When MgZnO2 (Pmc21) with Sb on 3.12% of the Mg sites (6.6×10²⁰ cm⁻³) (ordered alloy, periodic array of neutral dopants, at the undoped r2SCAN lattice, no spin-orbit coupling) is calculated with TASK on r²SCAN geometries (remark: the same calculation in HSE06 missed its lab check; the mass is rough, as the band is strongly mixed), the optical effective mass of the electrons is 0.646 m_e and the unscreened plasma energy is 1.19 eV.

When bromine-doped ZnTe (F-43m) with a dopant concentration of 2.8×10²⁰ atoms/cm³ (1.56% of the tellurium replaced) (ordered neutral dopants, r2SCAN+rVV10 lattice parameters of the pristine host, spin-orbit coupling neglected) is calculated with TASK on r²SCAN geometries (remark: the same calculation in HSE06 missed its lab check; the sampled k-points may miss some valleys), the optical effective mass of the electrons is 0.254 m_e and the unscreened plasma energy is 1.23 eV.

We ran LAK on r²SCAN+rVV10 geometries on Br-substituted γ-InSe (R3m, 2% Br on the Se site, 3.4×10²⁰ cm⁻³) (bulk layered host, neutral dopant superlattice, site next to 3 In on the +z side of its layer, pristine r2SCAN+rVV10 lattice constants, dopant site symmetry 3m, without spin-orbit coupling) (remark: the same calculation in HSE06 missed its lab check; another form is close in energy, and other methods may prefer it; the sampled k-points may miss some valleys) and found that its optical effective mass of the electrons is 0.332 m_e and its unscreened plasma energy is 1.19 eV.

When InSb (F-43m) with S on 6.25% of the Sb sites (9.0×10²⁰ cm⁻³) (periodic array of neutral dopants, at the undoped r2SCAN+rVV10 lattice, no spin-orbit coupling) is calculated with LAK on r²SCAN geometries (remark: the same calculation in HSE06 missed its lab check; the mass is rough, as the band is strongly mixed; the sampled k-points may miss some valleys), the optical effective mass of the electrons is 0.231 m_e and the unscreened plasma energy is 2.32 eV.